PBEsol run on Na2LiZr3Rh3Sn3 (Imm2) (remark: doubtful) finished: effective mass of electrons = 1.85 m_0
EV93 run on Rb2SeCl4I2 (I4/mmm) finished: effective mass of electrons = 0.43 m_0
rVV10 run on BiScSeTe2 (R-3m) finished: effective mass of electrons = 0.14 m_0
optB88-vdW run on Cd4SbAsCl2 (I-4) finished: effective mass of electrons = 0.07 m_0